Simulation summary

Zn2Sn2PBi2Sb (P1) | PBEsol+D3 | DOS within ~0.4 eV of E_F: 0.093 states/eV per atom
Ti2CrCo (P4/mmm) | MVS | DOS within ~0.4 eV of E_F: 0.901 states/eV per atom